Cd2 Pb2 Se5 Sn1 (010) (space group #166), slab thickness = 8.4 Å by HSE06 hybrid DFT => calculated smallest direct gap 1.584 eV
Ge1 Ni1 Pd1 (space group #129), neutral antisite Ge on the Pd sublattice, 24-atom supercell, referenced to the pure elements by DFT (PBEsol) => ΔE_f 2.37 eV
Ti4WC4N (space group R-3m), P substituting for N, 1 in 4 by r2SCAN meta-GGA => substitution energy E_sub 3.52 eV
Ga1 Li1 O6 Pb2 (space group #162) by r2SCAN meta-GGA => lattice parameter along the a axis 5.387 angstrom, c 4.701 angstrom, theoretical density 8.251 g/cm^3, mean NN distance 2.054 angstrom, minimum atomic pair distance r_min 2.014 angstrom
K2Zn3O4 (space group C2/c), S substituting for O (site 1 of 2), 1 in 16 by optPBE-vdW (remark: doubtful: it includes the strain energy of another functional's geometry) => substitution energy E_sub 1.30 eV
Cd1 Se6 Sn5 (space group #12) by LAK (remark: doubtful: it includes the strain energy of another functional's geometry) => ΔE_f -0.35 eV per atom
Ba1 O4 Ru1 (space group #14) by HSE06 hybrid DFT => lattice parameter along the a axis 7.295 angstrom, b 7.867 angstrom, c 9.103 angstrom, conventional unit cell angle β 126.5 °
O8 Ru3 Ti1 (space group #10) by HSE06 hybrid DFT => density of states within about 0.4 eV of the Fermi energy 0.231 states/eV per atom